Calculated properties

When HfCl4 adsorbed on a full inhibitor layer of pyridine (bound by pyridine → C5H4N* + ½ H2; 4.5 per nm²), less one molecule per cell, on clean TiN(100) (A = 1.78 nm² per cell) is calculated with optB88-vdW//r²SCAN+rVV10 (remark: not checked against measurements), the adsorption energy of the intact molecule, negative when bound is -0.99 eV.
We ran rev-vdW-DF2//r²SCAN+rVV10 on SiHCl3 adsorbed on clean silicon (100) surface with p(2×2) ordering of buckled dimers (A = 1.18 nm² per cell) (remark: this method missed its lab check on desorption) and found that its adsorption energy of the intact molecule, negative when bound is -0.43 eV.
We ran rev-vdW-DF2//r²SCAN+rVV10 on Mo(CO)6 adsorbed on a full inhibitor layer of CF3COOH (bound by CF3COOH → C2OF3* + O* + ½ H2; 3.4 per nm²), less one molecule per cell, on clean W(110) surface (A = 1.48 nm² per cell) (remark: not checked against measurements; the adsorbed precursor has a lower state, perhaps behind a barrier) and found that its adsorption energy of the intact molecule, negative when bound is -1.03 eV.
We ran optB88-vdW//r²SCAN+rVV10 on bis(cyclopentadienyl)ruthenium adsorbed on a full inhibitor layer of aniline (bound by aniline → C6H6N* + ½ H2; 5.4 per nm²), less one molecule per cell, on clean Cu(111) surface (A = 1.48 nm² per cell) (remark: not checked against measurements) and found that its adsorption energy of the intact molecule, negative when bound is -0.74 eV.
When (dimethylamino)trimethylsilane adsorbed on amorphous Si2N2O (1.7 NH2/nm², 3.4 OH/nm², 3.4 NH/nm²) (A = 1.18 nm² per cell) is calculated with HSE06-D3(BJ)//r²SCAN+rVV10 (remark: not checked against measurements; one patch of a glass that a learned potential made; the slab has a lower form), the adsorption energy of the intact molecule, negative when bound is -0.86 eV.
When dichlorobis(cyclopentadienyl)hafnium adsorbed on OH-terminated amorphous Al2O3 (7.2 OH nm⁻²) (A = 1.11 nm² per cell) is calculated with optB88-vdW//r²SCAN+rVV10 (remark: not checked against measurements; one patch of a glass that a learned potential made; the slab has a lower form), the adsorption energy of the intact molecule, negative when bound is -1.50 eV.
We ran rev-vdW-DF2//r²SCAN+rVV10 on MoO2Cl2 adsorbed on a full inhibitor layer of 3-hexyne (bound by hexyne → C6H9* + H*; 2.6 per nm²) on bare C54-TiSi2(001) slab (A = 1.57 nm² per cell) (remark: not checked against measurements; the slab has a lower form) and found that its adsorption energy of the intact molecule, negative when bound is -2.79 eV.
When benzoic acid adsorbed on clean Ru(0001) surface (A = 1.01 nm² per cell) is calculated with RPBE//r²SCAN+rVV10 (remark: not checked against measurements), the adsorption energy of the intact molecule, negative when bound is -0.38 eV.
We ran r²SCAN+rVV10 on bis(ethylcyclopentadienyl)ruthenium adsorbed on a full inhibitor layer of pivalic acid (bound by tBuCOOH + OH* → C5H9O2* + H2O; 2.8 per nm²), less one molecule per cell, on OH-terminated amorphous SiO2 (4.1 OH nm⁻²) (A = 1.45 nm² per cell) (remark: not checked against measurements; one patch of a glass that a learned potential made; the slab has a lower form) and found that its adsorption energy of the intact molecule, negative when bound is -0.95 eV.
We ran optB88-vdW//r²SCAN+rVV10 on tricarbonyl(trimethylenemethane)ruthenium adsorbed on a full inhibitor layer of acetic acid (bound by AcOH + OH* → C2H3O2* + H2O; 5.6 per nm²) on Cu2O(100) with a bridging OH density of 5.6 nm⁻², as a model of the native oxide on Cu (A = 1.43 nm² per cell) (remark: not checked against measurements) and found that its adsorption energy of the intact molecule, negative when bound is -0.57 eV.
When dicarbonyl(methylcyclopentadienyl)(nitrosyl)molybdenum adsorbed on a full inhibitor layer of acetylacetone (enol) (bound by Hacac + NH2* → C5H7O2* + NH3; 3.4 per nm²) on amorphous Si3N4 with 4.3×10¹⁴ cm⁻² NH2 and 4.3×10¹⁴ cm⁻² NH (A = 1.16 nm² per cell) is calculated with HSE06-D3(BJ)//r²SCAN+rVV10 (remark: not checked against measurements; one patch of a glass that a learned potential made; the slab has a lower form), the adsorption energy of the intact molecule, negative when bound is -0.65 eV.
When bis(acetylacetonato)dioxomolybdenum adsorbed on hydroxylated monoclinic ZrO2(-111) facet bearing 4.5 bridging OH groups per square nanometer (A = 1.33 nm² per cell) is calculated with HSE06-D3(BJ)//r²SCAN+rVV10 (remark: not checked against measurements; includes a rearrangement of the surface), the adsorption energy of the intact molecule, negative when bound is -2.16 eV.
We ran HSE06-D3(BJ)//r²SCAN+rVV10 on tetrakis(dimethylamido)hafnium adsorbed on a full inhibitor layer of 3-hexyne (bound by hexyne + H* → C6H11*; 2.5 per nm²) on OH-terminated amorphous HfO2 (6.7 OH nm⁻²) (A = 1.19 nm² per cell) (remark: not checked against measurements; one patch of a glass that a learned potential made) and found that its adsorption energy of the intact molecule, negative when bound is -0.79 eV.
When tricarbonyl(trimethylenemethane)ruthenium adsorbed on a full inhibitor layer of (dimethylamino)trimethylsilane (bound by SiMe3(NMe2) + H* → SiC3H9* + C2H7N; 3.4 per nm²), less one molecule per cell, on OH-terminated amorphous TiO2 (4.1 OH nm⁻²) (A = 1.46 nm² per cell) is calculated with optB88-vdW//r²SCAN+rVV10 (remark: not checked against measurements; one patch of a glass that a learned potential made), the adsorption energy of the intact molecule, negative when bound is -0.76 eV.
When dicarbonyl(cyclopentadienyl)(ethyl)ruthenium adsorbed on amorphous WO3 surface bearing 4.1 OH groups per square nanometer, a model of the native oxide on W metal (A = 1.46 nm² per cell) is calculated with optB88-vdW//r²SCAN+rVV10 (remark: not checked against measurements; one patch of a glass that a learned potential made), the adsorption energy of the intact molecule, negative when bound is -0.93 eV.
We ran rev-vdW-DF2//r²SCAN+rVV10 on MoO2Cl2 adsorbed on a full inhibitor layer of pyrrole (bound by pyrrole → C4H4N* + ½ H2; 4.6 per nm²) on clean Mo(110) surface (A = 1.54 nm² per cell) (remark: not checked against measurements; the adsorbed precursor is ionized, so this holds only at about one per cell) and found that its adsorption energy of the intact molecule, negative when bound is -0.69 eV.